Calculations on Ca2Pd3Sb (space group R-3m) with PBEsol yield an in-plane ρ$_{0}$ × λ (⊥ c) of 20.84 10⁻¹⁶ Ω m², a c-axis resistivity scaling figure of merit (ρ$_{0λ}$) of 10.20 10⁻¹⁶ Ω m², a Hill-averaged Poisson ratio of 0.320, a longitudinal acoustic velocity (polycrystalline average) of 4.529 km/s, a shear sound speed (polycrystalline) of 2.332 km/s and a Debye temperature from elastic constants of 287.9 K.

Calculations on MgY2Au (space group P4/mmm) with r2SCAN yield an in-plane ρ$_{0}$ × λ (⊥ c) of 12.30 10⁻¹⁶ Ω m² and a c-axis resistivity scaling figure of merit (ρ$_{0λ}$) of 20.08 10⁻¹⁶ Ω m².

With r2SCAN, we obtain for tetragonal ZrRhPdAl (space group I$\bar{4}$m2) an in-plane ρ$_{0}$ × λ (⊥ c) of 55.67 10⁻¹⁶ Ω m² and a c-axis resistivity scaling figure of merit (ρ$_{0λ}$) of 29.23 10⁻¹⁶ Ω m².

Calculations on tetragonal lithium peroxide (LiO) (space group P4$_{2}$/mmc) (on the lattice of AgO) with PBEsol yield an in-plane ρ$_{0}$ × λ (⊥ c) of 12.66 10⁻¹⁶ Ω m² and a c-axis resistivity scaling figure of merit (ρ$_{0λ}$) of 5.779 10⁻¹⁶ Ω m².

With PBEsol, we obtain for tetragonal HfPdNi (space group I4mm) an in-plane ρ$_{0}$ × λ (⊥ c) of 8.182 10⁻¹⁶ Ω m² and a c-axis resistivity scaling figure of merit (ρ$_{0λ}$) of 19.02 10⁻¹⁶ Ω m².

Calculations on trigonal PdAuNiSn (space group P3m1) with r2SCAN yield an in-plane ρ$_{0}$ × λ (⊥ c) of 11.73 10⁻¹⁶ Ω m² and a c-axis resistivity scaling figure of merit (ρ$_{0λ}$) of 14.41 10⁻¹⁶ Ω m².

Calculations on tetragonal Pt$_{3}$Cu (space group I4/mmm) with PBEsol yield an in-plane ρ$_{0}$ × λ (⊥ c) of 6.809 10⁻¹⁶ Ω m² and a c-axis resistivity scaling figure of merit (ρ$_{0λ}$) of 9.484 10⁻¹⁶ Ω m².

With r2SCAN, we obtain for TiNiCu (space group I4mm) an in-plane ρ$_{0}$ × λ (⊥ c) of 12.41 10⁻¹⁶ Ω m² and a c-axis resistivity scaling figure of merit (ρ$_{0λ}$) of 19.41 10⁻¹⁶ Ω m².

Calculations on Ba2MgRh (space group R3m) with r2SCAN yield an in-plane ρ$_{0}$ × λ (⊥ c) of 21.53 10⁻¹⁶ Ω m² and a c-axis resistivity scaling figure of merit (ρ$_{0λ}$) of 22.96 10⁻¹⁶ Ω m².

Calculations on tetragonal TaSn (space group I4/mmm) with PBEsol yield an in-plane ρ$_{0}$ × λ (⊥ c) of 10.35 10⁻¹⁶ Ω m² and a c-axis resistivity scaling figure of merit (ρ$_{0λ}$) of 27.08 10⁻¹⁶ Ω m².

Calculations on trigonal TiAlC$_{2}$ (space group P3m1) (on the lattice of WAlC2) with r2SCAN (remark: doubtful: two programs disagree under PBEsol) yield an in-plane ρ$_{0}$ × λ (⊥ c) of 23.73 10⁻¹⁶ Ω m² and a c-axis resistivity scaling figure of merit (ρ$_{0λ}$) of 21.48 10⁻¹⁶ Ω m².

With r2SCAN, we obtain for PdIrGeSi (space group P4mm) an in-plane ρ$_{0}$ × λ (⊥ c) of 13.36 10⁻¹⁶ Ω m² and a c-axis resistivity scaling figure of merit (ρ$_{0λ}$) of 10.19 10⁻¹⁶ Ω m².

Calculations on tetragonal Pt$_{2}$CuAl (space group P4/mmm) with r2SCAN yield an in-plane ρ$_{0}$ × λ (⊥ c) of 24.46 10⁻¹⁶ Ω m² and a c-axis resistivity scaling figure of merit (ρ$_{0λ}$) of 15.75 10⁻¹⁶ Ω m².

Calculations on tetragonal MgZr$_{2}$Si (space group P4/mmm) (on the lattice of MgZr2Ga) with PBEsol yield an in-plane ρ$_{0}$ × λ (⊥ c) of 9.800 10⁻¹⁶ Ω m² and a c-axis resistivity scaling figure of merit (ρ$_{0λ}$) of 10.93 10⁻¹⁶ Ω m².

Calculations on trigonal BaLaAu$_{2}$Zn$_{2}$ (space group P$\bar{3}$m1) with PBEsol yield an in-plane ρ$_{0}$ × λ (⊥ c) of 13.22 10⁻¹⁶ Ω m², a c-axis resistivity scaling figure of merit (ρ$_{0λ}$) of 37.02 10⁻¹⁶ Ω m², a Hill-averaged Poisson ratio of 0.360, a longitudinal acoustic velocity (polycrystalline average) of 2.986 km/s, a shear sound speed (polycrystalline) of 1.397 km/s and a Debye temperature from elastic constants of 161.0 K.

Calculations on tetragonal RuPt$_{3}$ (space group I4/mmm) with PBEsol yield an in-plane ρ$_{0}$ × λ (⊥ c) of 4.949 10⁻¹⁶ Ω m² and a c-axis resistivity scaling figure of merit (ρ$_{0λ}$) of 8.458 10⁻¹⁶ Ω m².